First-principles data

formula & space group & case & functional & remark & electronic density of states near the Fermi level (within about 0.4 eV) [states/eV per atom] \\
\hline
La2Au4Ga3Sb & P-4m2 & neutral Ga on the La site, 30-atom cell & DFT-PBEsol & doubtful: this method may have relaxed the cell to another structure than the given one & 0.493 \\
La7Bi2SbN2 & I4/mmm & - & SCAN+rVV10 & - & 0.725 \\
TaPd6Te & P4/mmm & substitutional Pt impurity at the Pd site (next to 8 Pd and 4 Ta), 1 in 24 & DFT-r2SCAN & - & 0.490 \\
Ru3RhPt & P3m1 & substitutional Pd impurity at the Rh site (next to 6 Rh and 6 Ru), 25% Pd & rMS-RPBEl & - & 1.061 \\
WRh3 & P63/mmc & Zn substituting for Rh, 1 in 18 & DFT-r2SCAN & - & 0.650 \\
Mg6Sn5Bi & C2/m & neutral vacancy on the Sn sublattice (site 1 of 3), 24-atom cell & r2SCAN+rVV10 & - & 0.385 \\
B2 VRu & Pm-3m & Ti substituting for V, 1 in 16 & DFT-r2SCAN & - & 1.512 \\
δ-AuSn & P63/mmc & As substituting for Au, 1 in 16 & DFT-HSE06 & - & 0.329 \\